Computed values

When Na₂LaSbS₄ [P2/m, No. 10] is calculated with PET-OMAD-S (machine-learned potential), the bulk modulus is 29 GPa.

We ran r2SCAN on platinum on the palladium site (next to 2 Pd, 6 Ru and 4 Ta) in intermetallic Ta₂Ru₃Pd₃ [Pmmm, No. 47] (site fraction 1/12) and found that its substitution energy is -0.77 eV.

When La₆IrO₁₂ (lanthanum iridium oxide) [R3̄, No. 148] is calculated with r2SCAN (remark: doubtful), the largest spin moment on one atom is 1.400 μB.

We ran HISS on a substitutional zinc impurity in Nb (site fraction 1/32) and found that its density of states within about 0.4 eV of the Fermi level is 1.017 states/eV per atom.

We ran PET-OMat-S (machine-learned potential) on the (110) half-Heusler TaCoSn surface [F4̄3m, No. 216] (8.3 Å thin film) and found that its surface energy is 2.02 J/m2.

We ran PBEsol on intermetallic Cr₃Co [Cmcm, No. 63] (remark: doubtful) and found that its magnetic moment is 0.68 μB/atom.

We ran r2SCAN on a neutral Yb vacancy in YbNi2Si2 [I4/mmm] (25-atom cell) (remark: doubtful: the average over energy may be far from the value at the Fermi level itself, and can even change the other way) and found that its density of states within about 0.4 eV of the Fermi level is 2.060 states/eV per atom.

We ran TM on the (101) surface of Ca2Rh [I4/mcm] (11.5 Å film) and found that its density of states within about 0.2 eV of the Fermi level is 0.637 states/eV per atom.